Calculated properties

compound & system & method & remark & min. Cl-Cu bond length (to surface) [angstrom] & maximum Cl–Cu bond distance to the substrate [angstrom] & Δz above the uppermost heavy atom of the adsorbate-free surface [angstrom] \\
\hline
clean (111) surface of copper & Cl atom (bonded to 3 Cu of the surface) of reacted Si2Cl6 (split into Cl5Si2 (on Cu) and Cl (on Cu)), 1.14 nm⁻² coverage & r²SCAN+rVV10 & other products may be lower & 2.35 & 2.39 & 1.9 \\